| Crystal | Symmetry | Case | Method | Remark | Result |
|---|---|---|---|---|---|
| 4H-SiC | P63mc | P on Si's site next to vanadium (V, which isn't a vacancy) on Si's site, 4H polytype, charge +1, spin 1/2, on the quasi-cubic site of Si and the quasi-cubic site of Si, about C1 symmetry, nucleus: V with 4 C at 1.95 to 2.00 Å, part of the defect and with the most spin | HSE06 | not checked against measurements | eQV_zz/h (⁵¹V) -5.94 MHz; EFG asymmetry parameter η 0.79 |
| rutile SnO<sub>2</sub> | - | vanadium replacing Sn, charge 0, spin 1/2, about D2h symmetry, nucleus: V with 6 O at 1.95 to 1.97 Å, part of the defect and with the most spin | DD-PBE0 on HSE06 geometries | not checked against measurements | eQV_zz/h (⁵¹V) -9.11 MHz |